{"compound": "Ru3Sn4Sb3", "space_group": "Im-3m", "method": "r²SCAN+rVV10", "volumetric mass density [g/cm^3]": 9.26, "decomposition energy ΔEd (compound minus competing phases) [meV/atom]": 4, "crystal binding energy relative to isolated atoms [eV atom⁻¹]": 4.47}
{"compound": "CoAl₃O₆ (cobalt aluminum oxide)", "space_group": "R3, No. 146", "method": "r²SCAN", "volumetric mass density [g/cm^3]": 4.61, "decomposition energy ΔEd (compound minus competing phases) [meV/atom]": 24, "crystal binding energy relative to isolated atoms [eV atom⁻¹]": 6.03}